MnPtNi6 (P4/mmm, No. 123), 2 + 2 superlattice by OFR2 -> near-Fermi-level density of states (DOS, window half-width ≈ 0.4 eV) 1.133 states/eV per atom, degree of spin polarisation around EF -28.97 %, maximum local spin moment 3.399 μB
Sc2ZnS (Cmcm, No. 63) by DFT (PBEsol) -> near-Fermi-level density of states (DOS, window half-width ≈ 0.4 eV) 0.618 states/eV per atom
HfZrSe2Te2 (P3m1, No. 156), 1 + 1 superlattice by rev-vdW-DF2 -> near-Fermi-level density of states (DOS, window half-width ≈ 0.4 eV) 0.264 states/eV per atom
V4InGaC2 (P-6m2, No. 187), 1 + 1 superlattice by SCAN+rVV10 -> near-Fermi-level density of states (DOS, window half-width ≈ 0.4 eV) 0.609 states/eV per atom
Ti2Zn3Rh3 (R-3m, No. 166), 1 + 1 superlattice by WC -> near-Fermi-level density of states (DOS, window half-width ≈ 0.4 eV) 0.870 states/eV per atom
WRh2Cu (I4/mmm, No. 139) by TASK -> near-Fermi-level density of states (DOS, window half-width ≈ 0.4 eV) 0.421 states/eV per atom
MgFePd2 (Pmmm, No. 47) by MS-PBEl (remark: not the ground state) -> near-Fermi-level density of states (DOS, window half-width ≈ 0.4 eV) 0.556 states/eV per atom, degree of spin polarisation around EF -58.03 %, maximum local spin moment 3.206 μB
Zr4RhFe (I422, No. 97) by MGGAC -> near-Fermi-level density of states (DOS, window half-width ≈ 0.4 eV) 0.942 states/eV per atom